The reaction O-H* + MoCp2H2 → O-MoH(C5H5)2* + H2 (MoCp2H2 = bis(cyclopentadienyl)dihydridomolybdenum) on amorphous HfO2 with 6.7 OH per nm² (1.19 nm² cell, gas at 10 Pa) was studied in transition-state theory on ωB97M-V//r²SCAN+rVV10 (remark: r2SCAN+rVV10 missed its lab check on sticking probabilities; one patch of a glass that a learned potential made; with estimated vibrations), where its log₁₀ of the net reaction rate per surface site (s⁻¹) at 150 °C, side reactions ignored equals -14.3, its log₁₀ of the net reaction rate per surface site (s⁻¹) at 250 °C, side reactions ignored equals -9.1, its log₁₀ of the net reaction rate per surface site (s⁻¹) at 350 °C, side reactions ignored equals -7.2 and its log₁₀ of the net reaction rate per surface site (s⁻¹) at 450 °C, side reactions ignored equals -6.1.
Within transition-state theory on optB88-vdW//r²SCAN+rVV10, the reaction WOCl4 → WOCl3* + Cl* at a full inhibitor layer of butanethiol (bound by BuSH → C4H9S* + ½ H2; 6.1 per nm²), less one molecule per cell, on bare tungsten(110) (1.48 nm² supercell, gas pressure 10 Pa) (remark: not checked against measurements; a lower path may exist; from a constrained structure, not a true saddle; its electronic state is in doubt; the adsorbed precursor is ionized, so this holds only at about one per cell; the inhibitors move aside, over an unknown barrier; the product can fall back, so it assumes a further step that takes 1 s; the rate leaves out the wait in a deeper state, so may be far too fast; the reference layer relaxed to a lower form; the top may be a constrained point on the way into the layer; with estimated vibrations) is found to have a log₁₀ of the net reaction rate per surface site (s⁻¹) at 250 °C, side reactions ignored of -0.7, a log₁₀ of the net reaction rate per surface site (s⁻¹) at 400 °C, side reactions ignored of -1.5 and a log₁₀ of the net reaction rate per surface site (s⁻¹) at 550 °C, side reactions ignored of -3.7.
The reaction O-H* + Ru(acac)3 → O-Ru(acac)2* + Hacac (Ru(acac)3 = tris(acetylacetonato)ruthenium) at a full inhibitor layer of bis(dimethylamino)dimethylsilane (bound by SiMe2(NMe2)2 + H* → SiC4H12N* + C2H7N; 2.1 per nm²), less one molecule per cell, on amorphous SiO2 with 4.1 OH per nm² (1.45 nm² cell, gas at 10 Pa) was studied in transition-state theory on optB88-vdW//r²SCAN+rVV10 (remark: not checked against measurements; one patch of a glass that a learned potential made; the reference layer relaxed to a lower form; the slab has a lower form; with estimated vibrations), where its log₁₀ of the net reaction rate per surface site (s⁻¹) at 150 °C, side reactions ignored equals -6.3, its log₁₀ of the net reaction rate per surface site (s⁻¹) at 250 °C, side reactions ignored equals -2.3 and its log₁₀ of the net reaction rate per surface site (s⁻¹) at 350 °C, side reactions ignored equals -2.0.
The reaction [C2H5O]* + Mo(CO)6 → [C2H5O]Mo(CO)5* + CO at a full inhibitor layer of ethanol (bound by EtOH → C2H5O* + ½ H2; 6.7 per nm²) on clean TiN (100) facet (1.78 nm² supercell, gas pressure 10 Pa) was studied in transition-state theory on r²SCAN+rVV10 (remark: not checked against measurements; from a constrained structure, not a true saddle; its electronic state is in doubt; the final products' energy is unknown; with estimated vibrations), where its log₁₀ of the net reaction rate per surface site (s⁻¹) at 150 °C, side reactions ignored equals -47.0, its log₁₀ of the net reaction rate per surface site (s⁻¹) at 250 °C, side reactions ignored equals -38.4 and its log₁₀ of the net reaction rate per surface site (s⁻¹) at 350 °C, side reactions ignored equals -32.5.